Calculated properties

PET-OMat-S (machine-learned potential) predicts that the cadmium mercury zinc telluride Cd$_{2}$Hg$_{2}$Zn$_{3}$Te$_{7}$ [R3m] has a formation energy from the elements of -0.36 eV atom⁻¹. HSE06 gives ordered Cd$_{0.5}$Zn$_{0.5}$S [R3m] (remark: without LO-TO splitting) a top zone-centre optical mode of 334 cm^-1. r2SCAN predicts that BeCd2Hg3Te6 [P3m1] has an orientationally averaged effective hole mass (harmonic average) of 0.085 m₀. r2SCANh gives the scandium indium nitride Sc$_{2}$InN$_{3}$ [Immm] (+2% uniaxial strain along [100]) a calculated bandgap of 2.22 eV.